At the r2SCAN+rVV10 level, interstitial Au in GeAsSe (Pnna) (remark: this charge state isn't settled) shows a distance from the Au atom to its nearest neighbour, Se (charge -2) of 2.42 Å.
According to DD-RSH-CAM, Au on Sb's site in orthorhombic Sb2Se3 (Pnma) (on the 4c site with 6 Se neighbours at a mean 2.95 Å) has a distance from the Au atom to its nearest neighbour, Se (charge -2) of 2.49 Å and a displacement of the Au atom from the lattice site (charge -2) of 1.61 Å.